Relaxed structures from a DFT study of interstitial Cu at the B core of the 30° Shockley partial in BP (F-43m)

They can include metastable forms and reference structures, such as a clean host or a free molecule. Learned potentials proposed many of the starting structures, and made any amorphous part.

The defect in the perfect supercell (B288CuP288, charge +1), relaxed in r2SCAN:
577
Lattice="16.6672 -15.714 0 16.6672 15.714 0 0 0 12.8304" pbc="T T T"
P 16.668 -13.749 0
B 18.52 -13.097 0
P 12.964 -11.126 0
P 18.516 -11.133 0
B 14.816 -10.474 0
B 20.368 -10.482 0
P 9.259 -8.51 0
P 14.814 -8.511 0
P 20.361 -8.52 0
B 11.111 -7.856 0
B 16.665 -7.857 0
B 22.213 -7.871 0
P 11.111 -5.893 0
P 16.662 -5.893 0
P 22.175 -5.91 0
B 23.988 -5.268 0
B 7.409 -5.238 0
B 12.962 -5.238 0
B 18.513 -5.238 0
Cu 25.925 -4.583 0
P 7.409 -3.274 0
P 12.962 -3.275 0
P 18.512 -3.273 0
P 29.641 -3.271 0
P 23.999 -3.22 0
B 3.707 -2.619 0
B 9.26 -2.621 0
B 14.813 -2.62 0
B 20.363 -2.616 0
B 25.926 -2.528 0
P 3.705 -0.656 0
P 9.26 -0.657 0
P 14.814 -0.656 0
P 20.366 -0.651 0
P 31.487 -0.651 0
P 25.926 -0.604 0
B 0.004 0.001 0
B 5.557 -0.002 0
B 11.112 -0.003 0
B 16.665 0 0
B 22.217 0.006 0
B 27.788 0.014 0
P 5.555 1.961 0
P 11.112 1.96 0
P 16.667 1.963 0
P 22.22 1.97 0
P 27.783 1.976 0
B 7.408 2.614 0
B 12.964 2.614 0
B 18.518 2.62 0
B 24.072 2.624 0
B 29.635 2.625 0
P 7.405 4.576 0
P 12.967 4.577 0
P 18.52 4.583 0
P 24.074 4.588 0
B 9.26 5.228 0
B 14.817 5.235 0
B 20.371 5.239 0
B 25.926 5.24 0
P 9.26 7.191 0
P 14.821 7.199 0
P 20.372 7.203 0
B 11.12 7.821 0
B 16.671 7.856 0
B 22.224 7.858 0
P 11.187 9.767 0
P 16.674 9.82 0
P 22.224 9.822 0
B 13 10.48 0
B 18.524 10.476 0
P 18.523 12.44 0
B 14.825 13.098 0
B 15.744 -13.093 1.604
P 15.741 -11.129 1.604
P 21.293 -11.137 1.605
B 12.038 -10.474 1.604
B 17.592 -10.477 1.604
P 12.037 -8.51 1.604
P 17.589 -8.513 1.604
P 23.138 -8.526 1.606
B 8.334 -7.856 1.604
B 13.888 -7.857 1.604
B 19.441 -7.859 1.605
P 8.334 -5.892 1.604
P 13.887 -5.893 1.604
P 19.432 -5.895 1.607
B 10.185 -5.238 1.604
B 15.738 -5.238 1.604
B 21.281 -5.238 1.611
P 4.632 -3.274 1.604
P 10.185 -3.275 1.604
P 15.738 -3.275 1.604
P 21.279 -3.272 1.609
B 6.483 -2.62 1.604
B 12.037 -2.621 1.604
B 17.589 -2.619 1.605
B 23.125 -2.602 1.627
B 28.737 -2.603 1.61
P 0.929 -0.654 1.604
P 6.483 -0.657 1.604
P 12.037 -0.657 1.604
P 17.59 -0.654 1.604
P 23.141 -0.639 1.609
P 28.714 -0.64 1.606
B 2.78 -0.001 1.604
B 8.334 -0.003 1.604
B 13.889 -0.003 1.604
B 19.441 0.002 1.604
B 24.995 0.014 1.611
B 30.565 0.007 1.605
P 2.778 1.962 1.604
P 8.334 1.96 1.604
P 13.89 1.961 1.604
P 19.443 1.966 1.604
P 24.998 1.977 1.607
P 30.56 1.97 1.605
B 4.629 2.615 1.604
B 10.186 2.613 1.604
B 15.741 2.617 1.604
B 21.294 2.622 1.604
B 26.853 2.624 1.605
P 10.187 4.576 1.605
P 15.743 4.581 1.604
P 21.296 4.586 1.604
P 26.853 4.588 1.604
B 6.478 5.227 1.605
B 12.041 5.227 1.606
B 17.594 5.237 1.604
B 23.148 5.241 1.604
P 12.046 7.187 1.611
P 17.596 7.201 1.604
P 23.149 7.204 1.604
B 8.329 7.821 1.61
B 13.895 7.853 1.605
B 19.447 7.857 1.604
P 13.906 9.818 1.611
P 19.449 9.821 1.604
B 15.753 10.476 1.606
B 21.299 10.476 1.604
P 15.748 12.44 1.605
B 17.598 13.096 1.604
P 24.963 -5.947 1.667
B 26.896 -5.269 1.676
P 26.891 -3.22 1.667
P 16.669 -13.749 3.208
B 18.52 -13.096 3.208
P 12.963 -11.128 3.208
P 18.518 -11.132 3.208
B 14.815 -10.475 3.208
B 20.369 -10.479 3.208
P 9.259 -8.51 3.208
P 14.813 -8.512 3.208
P 20.366 -8.515 3.209
B 11.111 -7.856 3.208
B 16.665 -7.857 3.208
B 22.218 -7.861 3.211
P 11.111 -5.893 3.208
P 16.661 -5.894 3.209
P 22.207 -5.896 3.215
B 7.409 -5.238 3.208
B 12.962 -5.238 3.208
B 18.511 -5.238 3.211
B 24.055 -5.234 3.235
P 7.409 -3.274 3.208
P 12.962 -3.275 3.208
P 18.511 -3.273 3.21
P 24.069 -3.27 3.213
P 29.646 -3.272 3.216
B 3.707 -2.619 3.208
B 9.26 -2.621 3.208
B 14.813 -2.62 3.208
B 20.36 -2.616 3.212
B 25.916 -2.603 3.235
P 3.706 -0.656 3.208
P 9.26 -0.657 3.208
P 14.814 -0.656 3.208
P 20.366 -0.651 3.209
P 31.487 -0.652 3.209
P 25.924 -0.639 3.215
B 0.004 0.001 3.208
B 5.557 -0.002 3.208
B 11.112 -0.003 3.208
B 16.665 0 3.208
B 22.216 0.009 3.212
B 27.781 0.006 3.211
P 5.556 1.961 3.208
P 11.112 1.96 3.208
P 16.667 1.963 3.208
P 22.22 1.971 3.21
P 27.779 1.97 3.209
B 7.408 2.614 3.208
B 12.964 2.613 3.208
B 18.518 2.62 3.208
B 24.072 2.626 3.211
B 29.632 2.622 3.208
P 7.407 4.577 3.209
P 12.967 4.576 3.21
P 18.52 4.583 3.208
P 24.073 4.589 3.209
B 9.261 5.227 3.211
B 14.817 5.235 3.208
B 20.371 5.239 3.208
B 25.926 5.241 3.208
P 9.263 7.187 3.216
P 14.82 7.199 3.209
P 20.372 7.203 3.208
B 11.117 7.843 3.214
B 16.671 7.856 3.208
B 22.224 7.858 3.208
P 11.136 9.804 3.244
P 16.675 9.82 3.21
P 22.225 9.822 3.207
B 12.979 10.476 3.214
B 18.525 10.476 3.208
P 18.523 12.44 3.208
B 14.826 13.097 3.211
B 15.742 -13.094 4.812
P 15.74 -11.13 4.812
P 21.296 -11.133 4.812
B 12.037 -10.474 4.812
B 17.592 -10.477 4.812
P 12.036 -8.511 4.812
P 17.59 -8.513 4.812
P 23.146 -8.516 4.813
B 8.334 -7.856 4.811
B 13.888 -7.857 4.812
B 19.441 -7.858 4.812
P 8.334 -5.892 4.811
P 13.886 -5.893 4.812
P 19.436 -5.894 4.814
P 24.999 -5.897 4.822
B 10.185 -5.238 4.811
B 15.737 -5.238 4.812
B 21.286 -5.237 4.816
B 26.852 -5.238 4.821
P 4.632 -3.274 4.811
P 10.185 -3.275 4.811
P 15.737 -3.274 4.812
P 21.29 -3.273 4.813
P 26.856 -3.271 4.822
B 6.483 -2.62 4.811
B 12.037 -2.621 4.811
B 17.588 -2.618 4.813
B 23.142 -2.615 4.815
B 28.709 -2.615 4.814
P 0.929 -0.654 4.812
P 6.483 -0.657 4.811
P 12.037 -0.657 4.811
P 17.59 -0.654 4.812
P 28.707 -0.651 4.813
P 23.145 -0.649 4.813
B 2.78 0 4.812
B 8.334 -0.003 4.811
B 13.889 -0.003 4.811
B 19.441 0.002 4.812
B 24.996 0.009 4.816
B 30.559 0.002 4.812
P 2.779 1.963 4.812
P 8.334 1.96 4.812
P 13.89 1.96 4.812
P 19.443 1.966 4.812
P 24.999 1.972 4.814
P 30.558 1.967 4.812
B 4.63 2.617 4.812
B 10.187 2.613 4.812
B 15.741 2.617 4.811
B 21.294 2.623 4.813
B 26.852 2.623 4.812
P 10.188 4.575 4.814
P 15.743 4.581 4.812
P 21.296 4.587 4.812
P 26.852 4.587 4.812
B 6.481 5.234 4.812
B 12.04 5.229 4.813
B 17.594 5.237 4.811
B 23.148 5.242 4.812
P 12.044 7.192 4.816
P 17.597 7.201 4.812
P 23.149 7.205 4.811
B 8.331 7.852 4.814
B 13.894 7.854 4.813
B 19.447 7.858 4.811
P 13.901 9.819 4.816
P 19.45 9.821 4.811
B 15.75 10.476 4.813
B 21.3 10.476 4.811
P 15.749 12.441 4.814
B 17.599 13.096 4.812
P 16.668 -13.749 6.415
B 18.52 -13.095 6.415
P 12.963 -11.129 6.415
P 18.518 -11.132 6.415
B 14.815 -10.476 6.415
B 20.37 -10.478 6.415
P 9.259 -8.51 6.415
P 14.813 -8.512 6.415
P 20.368 -8.514 6.415
B 11.111 -7.856 6.415
B 16.665 -7.857 6.415
B 22.22 -7.859 6.415
P 11.11 -5.893 6.415
P 16.662 -5.894 6.415
P 22.217 -5.895 6.415
B 7.409 -5.238 6.415
B 12.961 -5.238 6.415
B 18.512 -5.238 6.415
B 24.069 -5.237 6.415
P 7.409 -3.274 6.415
P 12.961 -3.275 6.415
P 18.514 -3.274 6.415
P 24.072 -3.272 6.415
P 29.637 -3.273 6.415
B 3.708 -2.619 6.415
B 9.26 -2.621 6.415
B 14.812 -2.62 6.415
B 20.365 -2.617 6.415
B 25.924 -2.614 6.415
P 3.706 -0.655 6.415
P 9.26 -0.657 6.415
P 14.814 -0.657 6.415
P 20.367 -0.652 6.415
P 31.486 -0.653 6.415
P 25.926 -0.648 6.415
B 0.003 0.001 6.415
B 5.557 -0.001 6.415
B 11.112 -0.004 6.415
B 16.665 0 6.415
B 22.218 0.004 6.415
B 27.779 0.004 6.415
P 5.556 1.962 6.415
P 11.113 1.959 6.415
P 16.666 1.963 6.415
P 22.22 1.969 6.415
P 27.779 1.968 6.415
B 7.408 2.615 6.415
B 12.965 2.613 6.415
B 18.517 2.62 6.415
B 24.072 2.625 6.415
B 29.631 2.621 6.415
P 7.407 4.579 6.415
P 12.967 4.576 6.415
P 18.52 4.584 6.415
P 24.073 4.589 6.415
B 9.26 5.232 6.415
B 14.818 5.235 6.415
B 20.37 5.24 6.415
B 25.926 5.241 6.415
P 9.261 7.196 6.415
P 14.821 7.198 6.415
P 20.372 7.204 6.415
B 11.113 7.852 6.415
B 16.671 7.856 6.415
B 22.224 7.859 6.415
P 11.117 9.817 6.415
P 16.676 9.82 6.415
P 22.225 9.822 6.415
B 12.969 10.476 6.415
B 18.525 10.476 6.415
P 18.525 12.44 6.415
B 14.821 13.097 6.415
B 15.742 -13.094 8.019
P 15.74 -11.13 8.019
P 21.296 -11.133 8.019
B 12.037 -10.474 8.019
B 17.592 -10.477 8.019
P 12.036 -8.511 8.019
P 17.59 -8.513 8.019
P 23.146 -8.516 8.017
B 8.334 -7.856 8.019
B 13.888 -7.857 8.019
B 19.441 -7.858 8.018
P 8.334 -5.892 8.019
P 13.886 -5.893 8.019
P 19.436 -5.894 8.017
P 24.999 -5.897 8.009
B 10.185 -5.238 8.019
B 15.737 -5.238 8.019
B 21.286 -5.237 8.015
B 26.852 -5.238 8.01
P 4.632 -3.274 8.019
P 10.185 -3.275 8.019
P 15.737 -3.274 8.018
P 21.29 -3.273 8.018
P 26.856 -3.271 8.009
B 6.483 -2.62 8.019
B 12.036 -2.621 8.019
B 17.588 -2.618 8.018
B 23.142 -2.615 8.015
B 28.709 -2.615 8.017
P 0.929 -0.654 8.018
P 6.483 -0.657 8.019
P 12.037 -0.657 8.019
P 17.59 -0.654 8.019
P 28.707 -0.651 8.017
P 23.145 -0.649 8.018
B 2.78 0 8.019
B 8.334 -0.003 8.019
B 13.889 -0.003 8.019
B 19.441 0.002 8.018
B 24.996 0.01 8.015
B 30.559 0.002 8.018
P 2.779 1.963 8.019
P 8.334 1.96 8.018
P 13.89 1.96 8.019
P 19.443 1.966 8.019
P 24.999 1.973 8.017
P 30.558 1.967 8.019
B 4.63 2.617 8.019
B 10.187 2.613 8.018
B 15.741 2.617 8.019
B 21.294 2.623 8.018
B 26.852 2.623 8.018
P 10.188 4.575 8.017
P 15.743 4.581 8.019
P 21.296 4.587 8.018
P 26.852 4.587 8.019
B 6.481 5.234 8.018
B 12.04 5.229 8.017
B 17.594 5.237 8.019
B 23.148 5.242 8.018
P 12.044 7.192 8.014
P 17.597 7.201 8.019
P 23.149 7.205 8.019
B 8.331 7.852 8.017
B 13.894 7.854 8.018
B 19.447 7.858 8.019
P 13.901 9.819 8.014
P 19.45 9.821 8.019
B 15.75 10.476 8.017
B 21.3 10.476 8.019
P 15.75 12.441 8.017
B 17.599 13.096 8.018
P 16.669 -13.749 9.622
B 18.52 -13.096 9.622
P 12.963 -11.128 9.622
P 18.518 -11.132 9.622
B 14.815 -10.475 9.623
B 20.369 -10.479 9.622
P 9.259 -8.51 9.623
P 14.813 -8.512 9.623
P 20.366 -8.515 9.622
B 11.111 -7.856 9.623
B 16.665 -7.857 9.622
B 22.218 -7.861 9.62
P 11.111 -5.893 9.623
P 16.661 -5.894 9.622
P 22.207 -5.896 9.616
B 7.409 -5.238 9.623
B 12.962 -5.238 9.623
B 18.511 -5.238 9.62
B 24.055 -5.234 9.595
P 7.409 -3.274 9.623
P 12.962 -3.275 9.623
P 18.511 -3.274 9.621
P 24.069 -3.27 9.617
P 29.646 -3.272 9.614
B 3.707 -2.619 9.623
B 9.26 -2.621 9.623
B 14.813 -2.62 9.623
B 20.36 -2.616 9.618
B 25.916 -2.602 9.595
P 3.706 -0.656 9.623
P 9.26 -0.657 9.623
P 14.814 -0.656 9.623
P 20.366 -0.651 9.621
P 31.487 -0.652 9.621
P 25.924 -0.639 9.615
B 0.004 0.001 9.622
B 5.557 -0.002 9.623
B 11.112 -0.003 9.623
B 16.665 0 9.623
B 22.216 0.009 9.618
B 27.781 0.006 9.62
P 5.556 1.961 9.622
P 11.112 1.96 9.622
P 16.667 1.963 9.623
P 22.22 1.971 9.621
P 27.779 1.97 9.622
B 7.408 2.614 9.622
B 12.964 2.613 9.622
B 18.518 2.62 9.623
B 24.072 2.626 9.62
B 29.632 2.622 9.622
P 7.407 4.577 9.621
P 12.967 4.576 9.621
P 18.52 4.583 9.623
P 24.073 4.589 9.622
B 9.261 5.227 9.62
B 14.817 5.235 9.622
B 20.371 5.239 9.623
B 25.926 5.241 9.622
P 9.263 7.187 9.614
P 14.82 7.199 9.621
P 20.372 7.203 9.623
B 11.117 7.842 9.617
B 16.671 7.856 9.622
B 22.224 7.858 9.623
P 11.136 9.804 9.587
P 16.675 9.82 9.621
P 22.225 9.822 9.623
B 12.979 10.476 9.617
B 18.525 10.476 9.622
P 18.523 12.44 9.622
B 14.826 13.097 9.62
B 15.744 -13.093 11.226
P 15.741 -11.129 11.226
P 21.293 -11.137 11.226
B 12.038 -10.474 11.226
B 17.593 -10.477 11.226
P 12.037 -8.51 11.226
P 17.589 -8.513 11.226
P 23.138 -8.526 11.224
B 8.334 -7.856 11.226
B 13.888 -7.857 11.226
B 19.441 -7.859 11.225
P 8.334 -5.892 11.227
P 13.887 -5.893 11.226
P 19.432 -5.895 11.224
P 24.963 -5.947 11.163
B 26.896 -5.268 11.154
B 10.185 -5.238 11.227
B 15.738 -5.238 11.226
B 21.281 -5.238 11.219
P 4.632 -3.274 11.227
P 10.185 -3.275 11.227
P 15.738 -3.275 11.226
P 21.279 -3.272 11.221
P 26.891 -3.22 11.163
B 6.483 -2.62 11.227
B 12.037 -2.621 11.227
B 17.589 -2.619 11.226
B 23.125 -2.602 11.204
B 28.737 -2.603 11.22
P 0.929 -0.654 11.226
P 6.483 -0.657 11.226
P 12.037 -0.657 11.227
P 17.59 -0.654 11.226
P 23.141 -0.639 11.221
P 28.714 -0.64 11.224
B 2.78 -0.001 11.226
B 8.334 -0.003 11.226
B 13.889 -0.003 11.227
B 19.441 0.002 11.226
B 24.995 0.015 11.219
B 30.565 0.007 11.226
P 2.778 1.962 11.226
P 8.334 1.96 11.226
P 13.89 1.961 11.226
P 19.443 1.966 11.226
P 24.998 1.977 11.223
P 30.56 1.97 11.226
B 4.629 2.615 11.226
B 10.186 2.613 11.226
B 15.741 2.617 11.227
B 21.294 2.622 11.226
B 26.853 2.624 11.225
P 10.187 4.576 11.225
P 15.743 4.581 11.226
P 21.296 4.586 11.226
P 26.853 4.588 11.226
B 6.478 5.227 11.226
B 12.041 5.227 11.224
B 17.594 5.237 11.227
B 23.148 5.241 11.226
P 12.046 7.187 11.22
P 17.596 7.201 11.226
P 23.149 7.204 11.226
B 8.329 7.821 11.22
B 13.895 7.853 11.226
B 19.447 7.857 11.226
P 13.906 9.818 11.22
P 19.449 9.821 11.226
B 15.753 10.476 11.224
B 21.299 10.476 11.227
P 15.748 12.44 11.225
B 17.598 13.096 11.226
